r2SCAN+U predicts that MgFeIrO6 (P-31c) has a mean Mg Bader volume of 4.3 Å3, a mean Fe Bader volume of 7.7 Å3, a mean Ir Bader volume of 10.0 Å3 and a mean O Bader volume of 11.8 Å3.
r2SCAN meta-GGA predicts that La2Pt6SiB (I4mm) has a mean La Bader volume of 18.9 Å3, a mean Pt Bader volume of 20.9 Å3, a mean Si Bader volume of 7.9 Å3 and a mean B Bader volume of 7.5 Å3.
r2SCAN+rVV10 predicts that Ba8RhAs3I4 (R-3m) has a mean Ba Bader volume of 30.3 Å3, a mean Rh Bader volume of 41.4 Å3, a mean As Bader volume of 46.5 Å3 and a mean I Bader volume of 54.7 Å3.
r2SCAN meta-GGA predicts that K2W2O7 (P2_1/c) has a mean K Bader volume of 19.4 Å3, a mean W Bader volume of 9.0 Å3 and a mean O Bader volume of 14.8 Å3.
r2SCAN meta-GGA gives Ca4C3S (P1) a mean Ca Bader volume of 19.4 Å3, a mean C Bader volume of 16.9 Å3 and a mean S Bader volume of 32.7 Å3.
r2SCAN meta-GGA predicts that CuZnGa (F-43m) has a mean Cu Bader volume of 14.9 Å3, a mean Zn Bader volume of 14.8 Å3 and a mean Ga Bader volume of 16.8 Å3.
r2SCAN meta-GGA gives K2PaTe3O12 (R-3m) a mean K Bader volume of 24.3 Å3, a mean Pa Bader volume of 15.9 Å3, a mean Te Bader volume of 9.1 Å3 and a mean O Bader volume of 16.4 Å3.
r2SCAN+rVV10 gives C17H17ClO4 (P-1) a mean C Bader volume of 9.3 Å3, a mean H Bader volume of 6.2 Å3, a mean O Bader volume of 15.0 Å3 and a mean Cl Bader volume of 29.7 Å3.
r2SCAN meta-GGA predicts that LiBiSe2 (R-3m) has a mean Li Bader volume of 4.2 Å3, a mean Bi Bader volume of 23.2 Å3 and a mean Se Bader volume of 35.0 Å3.
r2SCAN+U gives NaCr2Cl6 (C2/m) a mean Na Bader volume of 9.8 Å3, a mean Cr Bader volume of 10.1 Å3 and a mean Cl Bader volume of 29.7 Å3.
r2SCAN meta-GGA predicts that Ru5Rh7 (Cmmm) has a mean Ru Bader volume of 13.4 Å3 and a mean Rh Bader volume of 13.8 Å3.
r2SCAN meta-GGA gives Co2Ir3Pt2 (Cmmm) a mean Co Bader volume of 9.7 Å3, a mean Ir Bader volume of 14.7 Å3 and a mean Pt Bader volume of 16.8 Å3.